First-principles data

formula, space group, case, theory, remark, result
Au5CuSn6, P-31m, -, MACE-MPA-0 (machine-learned potential), without LO-TO splitting, maximum zone-center phonon frequency (no LO-TO splitting) 168 cm⁻¹
YMnC2 (yttrium manganese carbide), P63/mmc, "neutral C-site vacancy (V_C), 32 atoms/cell", r2SCAN+rVV10, -, average DOS within approximately ±0.4 eV of the Fermi level 0.333 states/eV per atom; spin polarization around the Fermi energy 2.63 %; maximum site-projected spin moment 3.049 μ_B
intermetallic Ti2Al, P63/mmc, -, r2SCAN+rVV10, -, ΔEf -0.35 eV atom⁻¹
CaPS3, R-3, -, rVV10, -, bulk modulus B 27 GPa
K2IrBr6 (potassium iridium bromide), C2/m, "neutral Br-on-Ir antisite (Br_Ir), 36 atoms/cell", r²SCAN, -, average DOS within approximately ±0.4 eV of the Fermi level 0.377 states/eV per atom; spin polarization around the Fermi energy -20.43 %; maximum site-projected spin moment 0.495 μ_B
intermetallic Ni3In, P63/mmc, -, mBEEF, -, average DOS within approximately ±0.4 eV of the Fermi level 0.682 states/eV per atom; spin polarization around the Fermi energy -41.55 %; maximum site-projected spin moment 0.428 μ_B
Ba3Mg2Cu2Sb4 (barium magnesium copper antimonide), P-3m1, -, r²SCAN, -, a 4.681 Å; lattice constant c 17.75 Å
Ge2ZrTiO6, R3m, "Al on the Ge site (Al_Ge) (site 2 of 2), sublattice concentration 1/6", MACE-MPA-0 (machine-learned potential), -, substitutional energy -1.00 eV
Nb2IrSi2 (niobium iridium silicide), P4/mbm, "(100) surface plane, 12.2 Å thick film", optB88-vdW, -, calculated band-gap energy 0.00 eV
La2Ir3NiP4, P-4m2, "neutral Ir vacancy (5-fold site), 40-atom cell", OFR2, -, average DOS within approximately ±0.4 eV of the Fermi level 0.490 states/eV per atom
Cd8S5SeTe2, Pmm2, "Mn substituting for Cd (site 1 of 6), 1 in 16", r²SCAN, -, substitutional energy -0.35 eV
AuGa2, Fm-3m, "(111) surface, 14.0 Å film", r²SCAN, -, mean nearest-neighbour distance 2.627 Å; separation of the film's two opposite outermost atomic planes 12.15 Å; minimum nearest-neighbour distance 2.609 Å
SrScSb (strontium scandium antimonide), P4/nmm, -, r²SCAN, -, average DOS within approximately ±0.4 eV of the Fermi level 0.953 states/eV per atom
Cs2SrCdAs2 (cesium strontium cadmium arsenide), P-4m2, "Rb on the Cs site (Rb_Cs), sublattice concentration 1/8", revPBE0, -, calculated largest Eg near the Fermi energy 1.805 eV; calculated E_LUMO − E_HOMO 1.805 eV
Cs6Li9S2Br13, Cm, near configuration, LDA, doubtful: it includes the strain energy of another functional's geometry, pair interaction energy E_int (negative values indicate attraction) -2.636 eV
HfVCo2Si2 (hafnium vanadium cobalt silicide), Pmn21, -, SevenNet-0 (machine-learned potential), -, VRH shear modulus G 58.49 GPa; E_Hill 159.8 GPa; ω_max(Γ) of the simulation cell 405.4 cm⁻¹; mixing enthalpy with respect to Pnma HfCoSi and Pnma VCoSi 9.212 meV per atom; ν_VRH 0.366; isotropic aggregate VP 5.735 km/s
ScCo4Sb2 (scandium cobalt antimonide), P42/mnm, "(100) surface plane, 3.6 Å thick film", r²SCAN, -, net spin moment 1.12 Bohr magnetons per atom
Ag3GaBi3S8 (silver gallium bismuth sulfide), R-3m, "neutral Ag-on-S antisite (Ag_S) (6-fold site), pure-element reservoirs, 30-atom supercell", GGA-PBEsol, -, ΔEf 1.30 eV
K2HgCl4 (potassium mercury chloride), C2/m, -, SCAN+rVV10, doubtful, direction-averaged hole mass mh (harmonic mean) 1.737 m_e
Y2Au2Bi, P4/mbm, "(100) surface, 7.9 Å film", SevenNet-l3i5 (machine-learned potential), -, specific surface energy 0.74 J/m2
intermetallic NbW3Pt2Al6, R3m, -, MACE-MPA-0 (machine-learned potential), -, ω_max(Γ) of the simulation cell 386.7 cm⁻¹; mixing enthalpy with respect to R-3m W2PtAl3 and R-3m Nb2PtAl3 2.678 meV per atom
V2Pd3, Cmcm, -, r²SCAN, -, ΔEf -0.18 eV atom⁻¹
Cd3PI3, Pm, "Si on the P site (Si_P), sublattice concentration 1/4", HSE06, -, substitutional energy 2.34 eV
intermetallic MnAu2Ag6, C2/m, -, EV93, -, calculated band-gap energy 0.00 eV
simple cubic Po, -, "(001) surface plane, 9.9 Å thick film", GGA-PBEsol, -, average DOS within approximately ±0.2 eV of the Fermi level 0.698 states/eV per atom
Cs2CdAsH, P21/m, "(100) surface plane, 21.7 Å thick film", HSE06, -, ionization potential (IP) 2.47 eV
LaMnGe (lanthanum manganese germanide), P4/nmm, "neutral Mn-site vacancy (V_Mn), pure-element reservoirs, 24-atom supercell", r²SCAN, doubtful: it relaxed to a cell whose proportions differ from the given one's by over 8%, ΔEf 0.67 eV
Co5Si, P4/mmm, "(101) surface, 5.0 Å film", LDA, -, work function φ 4.56 eV
intermetallic Sc2Cu2Bi, P4/mbm, "neutral Cu-site vacancy (V_Cu), pure-element reservoirs, 30-atom supercell", HSE06, doubtful: it includes the strain energy of another functional's geometry, ΔEf 0.73 eV
intermetallic ZrRuCoGa, F-43m, "(110) surface plane, 4.3 Å thick film", HSE06, doubtful, work function φ 3.97 eV
Ba2LaFeO6 (barium lanthanum iron oxide), Fm-3m, -, PBEsol+DMFT, not the ground state, largest long-lived d-shell local moment in the paramagnetic state 2.954 μ_B; maximum equal-time d-shell moment 3.208 μ_B
2H-ScCuO2, P63/mmc, "Pt substituting for Cu, 1 in 8", GGA-PBEsol, "doubtful: the moment doesn't fit the electron count, so bands are partly filled on this k-mesh", total magnetization of the cell 0.875 μ_B; maximum site-projected spin moment 0.219 μ_B